Compound  Symmetry  Theory  Bulk modulus B [GPa]  observed
Cs2In3  I4/mmm  PBEsol  19  -
ScPtAg  P4/nmm  PBEsol  122  -
AgGaS2  P3m1  r2SCAN  82  AgGaS2 (chalcopyrite, I-42d): bulk modulus = 67 GPa
Y2CSe  R-3m  PET-OMat-S (machine-learned potential)  93  -